Calculated properties

r²SCAN gives CaBr4 (No. 2) an energy of formation of -1.51 eV/atom. r²SCAN gives La2PtCuC (P4/mmm) an energy of formation of -0.42 eV/atom.